Calculated properties

According to r2SCAN+rVV10, 1T-HfS₂ monolayer, free-standing, with adjacent upper-face and lower-face S vacancies at minimum separation and one Na atom (where the adatom comes to rest) (remark: this method missed its lab check) has a distance from the sheet's mid-plane of 2.93 Å.
At the transition-state theory on rev-vdW-DF2//r2SCAN+rVV10 level, the reaction [C2H3O2]* + Ru(chd)(CO)3 → [C2H3O2]Ru(chd)(CO)2* + CO (Ru(chd)(CO)3 = tricarbonyl(1,3-cyclohexadiene)ruthenium) at a full inhibitor layer of acetic acid (bound by AcOH → C2H3O2* + ½ H2; 5.6 per nm²), less one molecule per cell, on clean (100) surface of TiN (at a gas pressure of 10 Pa, in a 1.78 nm² simulation cell) (remark: not checked against measurements; from a constrained structure, not a true saddle; its electronic state is in doubt; with estimated vibrations) shows a log10 of the rate constant of the reaction from the adsorbed state in s⁻¹ (250 °C) of -20.5.